At the DFT (r2SCAN) level, PdTcHf2 (space group Fm-3m) shows a volume per atom of 18 Å³/atom.

At the hybrid DFT (HSE06) level, HgCoS2 (space group R3m) shows a calculated smallest direct band-gap energy E_g,dir of 1.87 eV.

According to hybrid DFT (HSE06), MoWBeZnN4 (space group R3m) has a calculated E_g of 1.0 eV.

At the DFT (PBEsol) level, Cu2NiTi3 (space group P-3m1) shows a net magnetization of 0.0 μB per atom.